DFT results

Crystal & Space group & Theory & Maximum local spin moment [μB] \\
\hline
MoS$_4$Zr & P2/m & HSE & 1.145 \\